Computed values

Calculations on Sr on Hf's site next to Ti on Hf's site in HfZrO4 (Pc) (polar orthorhombic phase, Hf and Zr in alternate (001) planes, charge -2, atom: Sr with 8 O at 2.26 to 3.05 Å, part of the defect) with r2SCAN ΔSCF (remark: such values missed their lab check, which had only other elements) yield a core-level Sr 3d binding-energy shift (relative to Sr on Hf's site at charge -2) of 0.17 eV, an initial-state part of the Sr 3d shift (relative to Sr on Hf's site at charge -2) of 0.17 eV and a final-state (screening) part of the Sr 3d shift (relative to Sr on Hf's site at charge -2) of 0.00 eV.